HSE06 predicts that an O dopant on a N site adjacent to a B dopant on an Al site (O_N–B_Al) in w-AlN (charge 0, spin 1/2, about Cs symmetry, nucleus: Al with 4 N at 1.89 to 1.92 Å, 3.11 Å from the atom with the most spin, mean of 2 alike) (remark: the isotropic part lacks core polarization) has an isotropic ²⁷Al HFCC of 22.5 MHz and a ²⁷Al dipolar hyperfine coupling b (A_∥ = a_iso + 2b) of 1.52 MHz.
DD-PBE0 on HSE06 geometries predicts that a Hf dopant on an Al site adjacent to a Hf dopant on an Al site (Hf_Al–Hf_Al) in alpha-Al₂O₃ (charge +1, spin 1/2, about D3 symmetry, nucleus: Al with 6 O at 1.84 to 1.97 Å, 3.27 Å from the atom with the most spin, mean of 6 alike) (remark: the isotropic part lacks core polarization) has an isotropic ²⁷Al HFCC of 0.66 MHz and a ²⁷Al dipolar hyperfine coupling b (A_∥ = a_iso + 2b) of 0.30 MHz.